Simulation summary

- Ag3Cu3Sn2 [P-6m2]: DFT (PBEsol) average DOS within approximately ±0.2 eV of the Fermi level 0.263 states/eV per atom, G_Hill 34.86 GPa, Young's modulus E in the Hill approximation 94.71 GPa, C11 146.5 GPa, C12 92.57 GPa, C13 89.34 GPa
- γ-MoC [P-6m2], at 2.5 GPa: DFT (PBEsol) average DOS within approximately ±0.2 eV of the Fermi level 0.206 states/eV per atom, mean magnitude of the group velocity on the Fermi surface 5.775 10⁵ m/s, G_Hill 261.4 GPa, Young's modulus E in the Hill approximation 639.0 GPa, C11 667.6 GPa, C12 234.0 GPa
- θ-TaN [P-6m2], at 12 GPa: DFT (PBEsol) average DOS within approximately ±0.2 eV of the Fermi level 0.035 states/eV per atom
- B2 YAu: DFT (PBEsol) average DOS within approximately ±0.2 eV of the Fermi level 0.609 states/eV per atom, mean magnitude of the group velocity on the Fermi surface 6.091 10⁵ m/s, G_Hill 32.37 GPa, Young's modulus E in the Hill approximation 87.32 GPa, C11 131.3 GPa, C12 78.67 GPa